r2SCAN predicts that BeGa2GeAs4 (space group I-42m) has a formation enthalpy of -0.34 eV/atom.